formula & space group & case & theory & plasma energy of the free electrons [eV] \\
\hline
Na4H2Cl & R-3m & - & r²SCAN+rVV10, from the optical spectrum & 2.31 \\
rhombohedral IrKPd₃Te₅ & R3m & - & r²SCAN+rVV10, from the optical spectrum & 2.38 \\
rhombohedral dibarium nitride & R3̄m & - & r²SCAN, from the optical spectrum & 2.13 \\
orthorhombic As₃PbPd₄ & Imm2 & - & r²SCAN, from the optical spectrum & 4.15 \\
trigonal PSiSn & P3̄m1 & wavelength: 633, thickness: 10 & r²SCAN, from the optical spectrum & 4.58 \\
orthorhombic ordered ScGe₀.₂₅Si₀.₇₅ & Pmm2 & wavelength: 633, thickness: 10 & PBEsol, from the optical spectrum & 3.85 \\
double perovskite Ba₂IrLuO₆ & - & - & r²SCAN, from the optical spectrum & 1.89 \\
tetragonal B₂₄Ba₅Na₂₁ & P4/mmm & wavelength: 800, thickness: 10 & r²SCAN, from the optical spectrum & 3.65 \\
BaAl4 & I4/mmm & - & r²SCAN, from the optical spectrum & 3.94 \\
monoclinic CaLi₂Si₃ & P2/c & - & r²SCAN, from the optical spectrum & 2.35 \\
tetragonal Al₂GaNi₂Si & I4̄2d & - & r²SCAN, from the optical spectrum & 7.04 \\
rhombohedral Ba₆PdPt & R3̄ & - & r²SCAN, from the optical spectrum & 2.06 \\